Relaxed structures from a DFT study of these cases:
- the Mn-N pair (Mn on Co's site and interstitial N) in Co (Fm-3m); 108-site supercell
- Mn on Co's site in Co (Fm-3m); 108-site supercell
- interstitial N in Co (Fm-3m); 108-site supercell

They can include metastable forms, forms that only their symmetry keeps from distorting, and reference structures, such as a clean host or a free molecule. Many lattices were held, and may come from another functional. Learned potentials proposed many of the starting structures, and made any amorphous part.

A supercell with Mn in place of Co and interstitial N (107 Co, 1 Mn and 1 N atoms, net moment 192.6 μB), relaxed in r2SCAN:
109
Lattice="0 -10.5386 0 -10.5386 0 0 0 0 -10.5386" pbc="T T T"
Mn 0 -8.879 -8.782
Co -7.024 -8.796 -8.782
Co -3.515 -8.796 -8.782
Co -8.66 -7.02 -8.782
Co -5.269 -7.026 -8.782
Co -1.879 -7.02 -8.782
N 0 -6.973 -8.782
Co -7.014 -5.256 -8.782
Co -3.525 -5.256 -8.782
Co 0 -5.136 -8.782
Co -8.769 -3.494 -8.782
Co -5.269 -3.507 -8.782
Co -1.77 -3.494 -8.782
Co -7.011 -1.759 -8.782
Co -3.528 -1.759 -8.782
Co 0 -1.736 -8.782
Co -8.737 -0.044 -8.782
Co -5.269 -0.007 -8.782
Co -1.802 -0.044 -8.782
Co -8.738 -8.803 -6.982
Co -5.269 -8.787 -7.022
Co -1.8 -8.803 -6.982
Co -7.013 -7.023 -7.013
Co -3.526 -7.023 -7.013
Co -5.269 -5.262 -7.021
Co -8.759 -5.246 -7.002
Co -1.78 -5.246 -7.002
Co -7.017 -3.508 -7.02
Co -3.522 -3.508 -7.02
Co 0 -3.494 -7.013
Co -8.771 -1.757 -7.014
Co -5.269 -1.761 -7.016
Co -1.768 -1.757 -7.014
Co -7.016 -0.01 -7.016
Co -3.522 -0.01 -7.016
Co 0 -0.044 -6.98
Co 0 -7.02 -6.903
Co -7.017 -8.785 -5.26
Co -3.522 -8.785 -5.26
Co 0 -8.796 -5.267
Co -8.769 -7.023 -5.257
Co -5.269 -7.024 -5.258
Co -1.769 -7.023 -5.257
Co -7.02 -5.266 -5.264
Co -3.518 -5.266 -5.264
Co 0 -5.256 -5.257
Co -8.777 -3.508 -5.261
Co -5.269 -3.512 -5.265
Co -1.762 -3.508 -5.261
Co -7.02 -1.759 -5.263
Co -3.519 -1.759 -5.263
Co 0 -1.759 -5.255
Co -8.772 -0.01 -5.26
Co -5.269 -0.005 -5.261
Co -1.766 -0.01 -5.26
Co -8.779 -8.787 -3.513
Co -5.269 -8.787 -3.513
Co -1.76 -8.787 -3.513
Co -7.015 -7.024 -3.513
Co -3.524 -7.024 -3.513
Co 0 -7.026 -3.513
Co -8.777 -5.262 -3.513
Co -5.269 -5.264 -3.513
Co -1.761 -5.262 -3.513
Co -7.022 -3.512 -3.513
Co -3.517 -3.512 -3.513
Co 0 -3.507 -3.513
Co -8.773 -1.761 -3.513
Co -5.269 -1.76 -3.513
Co -1.766 -1.761 -3.513
Co -7.017 -0.005 -3.513
Co -3.521 -0.005 -3.513
Co 0 -0.007 -3.513
Co -7.017 -8.785 -1.766
Co -3.522 -8.785 -1.766
Co 0 -8.796 -1.758
Co -8.769 -7.023 -1.769
Co -5.269 -7.024 -1.767
Co -1.769 -7.023 -1.769
Co -7.02 -5.266 -1.762
Co -3.518 -5.266 -1.762
Co 0 -5.256 -1.769
Co -8.777 -3.508 -1.765
Co -5.269 -3.512 -1.761
Co -1.762 -3.508 -1.765
Co -7.02 -1.759 -1.762
Co -3.519 -1.759 -1.762
Co 0 -1.759 -1.771
Co -8.772 -0.01 -1.766
Co -5.269 -0.005 -1.765
Co -1.766 -0.01 -1.766
Co 0 -7.02 -0.122
Co -8.738 -8.803 -0.044
Co -5.269 -8.787 -0.003
Co -1.8 -8.803 -0.044
Co -7.013 -7.023 -0.013
Co -3.526 -7.023 -0.013
Co -5.269 -5.262 -0.005
Co -8.759 -5.246 -0.023
Co -1.78 -5.246 -0.023
Co -7.017 -3.508 -0.005
Co -3.522 -3.508 -0.005
Co 0 -3.494 -0.013
Co -8.771 -1.757 -0.012
Co -5.269 -1.761 -0.009
Co -1.768 -1.757 -0.012
Co -7.016 -0.01 -0.01
Co -3.522 -0.01 -0.01
Co 0 -0.044 -0.045

A supercell with Mn in place of Co and interstitial N (107 Co, 1 Mn and 1 N atoms, net moment 192.8 μB), relaxed in r2SCAN:
109
Lattice="0 -10.5386 0 -10.5386 0 0 0 0 -10.5386" pbc="T T T"
Co -5.26 -8.795 -10.537
N -8.787 -7.03 -10.534
Co -0.013 -3.503 -10.537
Co -7.02 -8.802 -8.762
Co -3.498 -8.786 -8.778
Mn -0.019 -8.802 -8.763
Co -5.26 -7.028 -8.769
Co -1.801 -6.993 -8.773
Co -3.519 -5.261 -8.778
Co -0.02 -5.264 -8.762
Co -7.001 -5.244 -8.76
Co -8.784 -3.503 -8.769
Co -5.266 -3.51 -8.779
Co -1.759 -3.508 -8.779
Co -7.017 -1.762 -8.778
Co -3.516 -1.76 -8.777
Co -0.004 -1.742 -8.778
Co -8.749 -0.044 -8.773
Co -5.264 -0.002 -8.779
Co -1.791 -0.034 -8.782
Co -8.761 -7.004 -8.672
Co -8.749 -8.791 -6.981
Co -5.264 -8.785 -7.023
Co -1.791 -8.782 -6.991
Co -7.011 -7.021 -7.003
Co -3.516 -7.019 -7.011
Co -0.009 -6.993 -6.981
Co -8.777 -5.254 -7.003
Co -5.264 -5.261 -7.018
Co -1.767 -5.262 -7.015
Co -7.018 -3.508 -7.018
Co -3.516 -3.508 -7.023
Co -0.003 -3.508 -7.023
Co -8.776 -1.76 -7.011
Co -5.265 -1.759 -7.023
Co -1.763 -1.758 -7.019
Co -7.018 -0.01 -7.015
Co -3.514 -0.006 -7.019
Co 0 -0.034 -6.991
Co -7.017 -8.787 -5.263
Co -3.516 -8.787 -5.266
Co -0.004 -8.786 -5.284
Co -8.777 -7.021 -5.262
Co -5.261 -7.023 -5.264
Co -1.771 -7.019 -5.266
Co -7.018 -5.261 -5.265
Co -3.514 -5.259 -5.268
Co -0.005 -5.261 -5.263
Co -8.779 -3.504 -5.264
Co -5.264 -3.508 -5.269
Co -1.76 -3.508 -5.266
Co -7.015 -1.758 -5.268
Co -3.513 -1.756 -5.27
Co -0.005 -1.76 -5.266
Co -8.776 -0.014 -5.266
Co -5.265 -0.003 -5.266
Co -1.763 -0.006 -5.268
Co -8.784 -8.795 -3.522
Co -5.266 -8.785 -3.516
Co -1.759 -8.785 -3.518
Co -7.012 -7.024 -3.523
Co -3.518 -7.023 -3.522
Co -0.013 -7.028 -3.522
Co -8.781 -5.256 -3.523
Co -5.265 -5.264 -3.517
Co -1.764 -5.261 -3.518
Co -7.02 -3.509 -3.517
Co -3.514 -3.508 -3.518
Co -0.003 -3.51 -3.516
Co -8.779 -1.761 -3.522
Co -5.264 -1.757 -3.518
Co -1.76 -1.759 -3.517
Co -7.018 -0.008 -3.518
Co -3.516 -0.003 -3.517
Co -0.003 -0.002 -3.518
Co -8.782 -7.025 -1.873
Co -7.001 -8.804 -1.781
Co -3.519 -8.787 -1.765
Co -0.02 -8.802 -1.762
Co -5.259 -7.024 -1.77
Co -1.779 -7.021 -1.771
Co -3.517 -5.261 -1.764
Co -7.006 -5.25 -1.776
Co -0.022 -5.244 -1.781
Co -8.781 -3.503 -1.77
Co -5.265 -3.509 -1.762
Co -1.764 -3.508 -1.765
Co -7.018 -1.761 -1.764
Co -3.514 -1.758 -1.767
Co -0.005 -1.762 -1.765
Co -8.777 -0.023 -1.771
Co -5.264 -0.008 -1.765
Co -1.767 -0.01 -1.764
Co -8.761 -8.892 -0.022
Co -1.801 -8.791 -0.033
Co -6.91 -7.025 0
Co -3.52 -7.021 -0.005
Co -0.11 -7.004 -0.022
Co -5.259 -5.256 -0.001
Co -1.779 -5.254 -0.005
Co -8.782 -5.153 0
Co -7.012 -3.503 -0.001
Co -3.518 -3.504 -0.003
Co -8.777 -1.764 -0.005
Co -5.261 -1.761 -0.003
Co -1.771 -1.76 -0.006
Co -7.011 -0.023 -0.005
Co -3.516 -0.014 -0.006
Co -0.009 -0.044 -0.033

A supercell with Mn in place of Co and interstitial N (107 Co, 1 Mn and 1 N atoms, net moment 192.8 μB), relaxed in r2SCAN:
109
Lattice="0 -10.5386 0 -10.5386 0 0 0 0 -10.5386" pbc="T T T"
Co -5.26 -10.537 -8.782
Co -7.028 -8.796 -8.782
Co -3.502 -8.791 -8.782
Mn -0.012 -8.797 -8.782
Co -8.762 -7.117 -8.782
Co -5.262 -7.037 -8.782
Co -1.803 -7.007 -8.782
N -8.784 -5.252 -8.782
Co -6.911 -5.26 -8.782
Co -3.52 -5.266 -8.782
Co -0.12 -5.283 -8.782
Co -5.26 -3.501 -8.782
Co -1.767 -3.499 -8.782
Co -8.784 -3.387 -8.782
Co -3.516 -1.75 -8.782
Co -7.011 -1.745 -8.782
Co -0.011 -1.725 -8.782
Co -8.749 -0.029 -8.782
Co -1.794 -0.026 -8.782
Co -8.75 -8.793 -6.984
Co -5.266 -8.788 -7.025
Co -1.792 -8.785 -6.994
Co -7.003 -7.041 -7.001
Co -3.52 -7.027 -7.017
Co -0.02 -7.014 -6.978
Co -5.259 -5.264 -7.013
Co -1.777 -5.268 -7.011
Co -7.002 -3.49 -7.003
Co -3.516 -3.507 -7.019
Co -0.022 -3.49 -7.009
Co -5.263 -1.756 -7.02
Co -1.765 -1.752 -7.017
Co -8.776 -1.745 -7.007
Co -7.017 -0.006 -7.014
Co -3.515 -0.005 -7.015
Co -0.002 -0.027 -6.989
Co -8.779 -5.27 -6.909
Co -7.017 -8.788 -5.261
Co -3.517 -8.787 -5.264
Co -0.003 -8.786 -5.279
Co -8.776 -7.032 -5.253
Co -5.265 -7.029 -5.261
Co -1.769 -7.025 -5.263
Co -7.014 -5.267 -5.256
Co -3.515 -5.269 -5.259
Co -0.011 -5.268 -5.255
Co -8.782 -3.503 -5.254
Co -5.263 -3.51 -5.262
Co -1.761 -3.511 -5.261
Co -7.019 -1.754 -5.261
Co -3.512 -1.757 -5.265
Co -0.004 -1.754 -5.26
Co -8.776 -0.004 -5.255
Co -5.264 -0.004 -5.262
Co -1.764 -0.004 -5.264
Co -0.007 -10.535 -3.513
Co -8.785 -8.791 -3.513
Co -5.263 -8.788 -3.513
Co -1.758 -8.785 -3.513
Co -7.015 -7.03 -3.513
Co -3.517 -7.033 -3.513
Co -0.006 -7.034 -3.513
Co -8.782 -5.266 -3.513
Co -5.261 -5.27 -3.513
Co -1.767 -5.269 -3.513
Co -7.02 -3.509 -3.513
Co -3.512 -3.509 -3.513
Co -0.004 -3.51 -3.513
Co -8.781 -1.752 -3.513
Co -5.263 -1.757 -3.513
Co -1.759 -1.759 -3.513
Co -7.013 -0.003 -3.513
Co -3.514 -0.004 -3.513
Co -7.017 -8.788 -1.765
Co -3.517 -8.787 -1.762
Co -8.776 -7.032 -1.773
Co -5.265 -7.029 -1.764
Co -1.769 -7.025 -1.763
Co -7.014 -5.267 -1.77
Co -3.515 -5.269 -1.767
Co -0.011 -5.268 -1.77
Co -8.782 -3.503 -1.771
Co -5.263 -3.51 -1.764
Co -1.761 -3.511 -1.764
Co -7.019 -1.754 -1.765
Co -3.512 -1.757 -1.761
Co -0.004 -1.754 -1.766
Co -8.776 -0.004 -1.771
Co -5.264 -0.004 -1.764
Co -1.764 -0.004 -1.762
Co -0.003 -8.786 -1.747
Co -8.779 -5.27 -0.116
Co -8.75 -8.793 -0.042
Co -5.266 -8.788 -0.001
Co -1.792 -8.785 -0.032
Co -7.003 -7.041 -0.025
Co -3.52 -7.027 -0.009
Co -0.02 -7.014 -0.048
Co -5.259 -5.264 -0.013
Co -1.777 -5.268 -0.015
Co -7.002 -3.49 -0.023
Co -3.516 -3.507 -0.006
Co -0.022 -3.49 -0.017
Co -5.263 -1.756 -0.006
Co -1.765 -1.752 -0.008
Co -8.776 -1.745 -0.019
Co -7.017 -0.006 -0.012
Co -3.515 -0.005 -0.01
Co -0.002 -0.027 -0.037
